DFT results

With r²SCAN, we obtain for Fe9 Ge1 (space group C2/m) (5 GPa) (remark: without LO-TO splitting) an ω_max(Γ) of 333 cm^-1.
Calculations on ordered W₀.₅Mo₀.₅ (space group Cmmm) with r²SCAN yield an atomic volume of 16 Å3/atom.
With HSE06, we obtain for Ca1 Ga2 Se4 (space group P-42m) a lowest Γ-point phonon frequency excluding acoustic modes (imaginary reported as negative) of 66.02 cm^-1.
Calculations on MgScGaS4 (space group Imma) with PBEsol yield a me* of 0.18 m_0.
Calculations on CuAl2-type Ta2Ni (space group I4/mcm) with BEEF-vdW yield a formation energy of -0.2 eV atom⁻¹.
Calculations on ordered In₀.₇₅Ga₀.₂₅P₀.₅Sb₀.₅ (space group Cm) with SG4 yield a VRH shear modulus G of 25.91 GPa, an isotropic Young's modulus in the Voigt–Reuss–Hill (VRH) scheme of 67.22 GPa, a Poisson's ratio from the Hill-averaged bulk and shear moduli of 0.297, an estimated Vickers hardness (empirical correlation) of 3.912 GPa, a polycrystalline longitudinal elastic wave velocity vl of 4.108 km s⁻¹ and a shear sound speed (polycrystalline) of 2.207 km s⁻¹.
With r2SCANh, we obtain for ordered In₀.₂₅Ga₀.₅Al₀.₂₅Sb (space group Amm2) a computed VBM–CBM gap of 0.9 eV.
Calculations on Au2 La1 Pd1 (space group R3m) with SevenNet-l3i5 (machine-learned potential) yield a formation energy of -0.7 eV atom⁻¹.
Calculations on Ag2 Mg1 S4 Ti1 (space group I-42m) with LDA yield an atomic volume of 21 Å3/atom.
With HSE06, we obtain for Cu3 Fe2 In1 S6 (space group C2) (remark: not the ground state; doubtful: it includes the strain energy of another functional's geometry) an alloy formation enthalpy from the P-4m2 parent compounds CuInS₂ and CuFeS₂ of -333.6 meV atom⁻¹.
Calculations on N6 Ta5 V1 (space group P-6) with r²SCAN (remark: doubtful) yield a 300 K lattice-scattering resistivity in the basal plane of 36.82 uOhm cm, a 300 K lattice-scattering resistivity along c of 39.93 uOhm cm, an electron-phonon interaction constant lambda of 0.108 and an electronic mean free path at room temperature of 18.83 nm.
Calculations on Sr4 Zn1 (space group I4/m) with HSEsol yield a computed VBM–CBM gap of 0.0 eV.